First-principles data

Compound  Symmetry  System  Method  Remark  Result  experimental value
CsRbCa2Bi2  P4mm  neutral Cs vacancy, 24-atom cell  SOGGA11-X  doubtful: the result may have an error that comes from the set-up or the analysis  theoretical largest eigenvalue gap in the neighborhood of the Fermi level 1.326 eV  -
HgGa2S2Se2  C2  -  HSE06  -  theoretical largest eigenvalue gap in the neighborhood of the Fermi level 2.154 eV; theoretical energy of the lowest unoccupied state relative to the highest occupied state 2.154 eV  -
InS  Pnnm  -  HSE06  -  theoretical largest eigenvalue gap in the neighborhood of the Fermi level 2.528 eV; theoretical energy of the lowest unoccupied state relative to the highest occupied state 2.528 eV  band gap = 1.9 eV (orthorhombic)
Sn3Ge5Se5Te3  Pm  neutral Sn vacancy (next to 2 Se and 1 Te), 32-atom cell  rVV10  -  theoretical largest eigenvalue gap in the neighborhood of the Fermi level 0.476 eV; theoretical energy of the lowest unoccupied state relative to the highest occupied state 0.000 eV  -
Mg2CdZn5O8  P3m1  neutral Zn self-interstitial, 48-site supercell  GW (G0W0@PBE)  doubtful: the step to a band edge, which was taken from another method's bands, may not hold here  theoretical largest eigenvalue gap in the neighborhood of the Fermi level 1.307 eV; theoretical energy of the lowest unoccupied state relative to the highest occupied state 1.307 eV  -
Cd3In2GeO8  Cm  -  WC  -  theoretical largest eigenvalue gap in the neighborhood of the Fermi level 0.278 eV; theoretical energy of the lowest unoccupied state relative to the highest occupied state 0.278 eV  -
In4Al2NP5  Pm  -  HSE06  -  theoretical largest eigenvalue gap in the neighborhood of the Fermi level 0.471 eV; theoretical energy of the lowest unoccupied state relative to the highest occupied state 0.471 eV  -
Pb8S5Se3  Pmm2  -  GW (G0W0@r2SCAN)  -  theoretical largest eigenvalue gap in the neighborhood of the Fermi level 0.706 eV; theoretical energy of the lowest unoccupied state relative to the highest occupied state 0.706 eV  -
TlAlMo2O8  P-3m1  neutral Tl self-interstitial, 36-site supercell  PBEsol  -  theoretical largest eigenvalue gap in the neighborhood of the Fermi level 3.246 eV; theoretical energy of the lowest unoccupied state relative to the highest occupied state 0.000 eV  -
AlVO4  F-43m  Ge replacing Al, x_Ge = 25%  PBEsol  -  theoretical largest eigenvalue gap in the neighborhood of the Fermi level 3.229 eV; theoretical energy of the lowest unoccupied state relative to the highest occupied state 0.000 eV  -
FeBi2F8  C2/m  -  HISS  doubtful  theoretical largest eigenvalue gap in the neighborhood of the Fermi level 4.084 eV  -
ZnCr2SnO6  R3  N replacing O (site 2 of 2), 1 in every 24 substituted  HSE06  doubtful  theoretical largest eigenvalue gap in the neighborhood of the Fermi level 1.744 eV  -